Q: What does DFT (PBE) give for BaSn(SO4)2 (I-4)?
A: The ΔHf is -1.73 eV per atom.

Task: estimate the r2SCAN meta-GGA result for K2Pt3Se4 (Fmmm).
Answer: ΔHf -0.77 eV per atom

Task: estimate the r2SCAN+rVV10 result for AsTe2 (C2).
Answer: ΔHf 0.04 eV per atom

Task: estimate the r2SCAN meta-GGA result for YAuSi (P63/mmc).
Answer: ΔHf -0.92 eV per atom

Q: What does r2SCAN meta-GGA give for Cr7Se9Cl3 (Cm)?
A: The ΔHf is -0.95 eV per atom.

Q: What does r2SCAN+D4 give for CH3PCl3 (P1)?
A: The ΔHf is -0.54 eV per atom.

Q: What does r2SCAN+rVV10 give for AgS3I (Pmna)?
A: The ΔHf is -0.08 eV per atom.

Q: What does r2SCAN+U give for FeO(OH) (P21/c)?
A: The ΔHf is -1.48 eV per atom.
In the lab, FeO(OH) (goethite, Pnma) shows a formation enthalpy of -558.98 kJ/mol, or -1.4484 eV/atom (298 K).

Task: estimate the r2SCAN meta-GGA result for Ba2(BO3)(NO3) (Pmmn).
Answer: ΔHf -2.15 eV per atom

Task: estimate the r2SCAN meta-GGA result for LiO3 (Cmc21).
Answer: ΔHf -0.66 eV per atom

Q: What does DFT (PBE) give for LiSm2AuO6 (P21/c) (no spin)?
A: The ΔHf is -2.05 eV per atom.

Task: estimate the r2SCAN meta-GGA result for LuRuO4 (P2/c).
Answer: ΔHf -2.25 eV per atom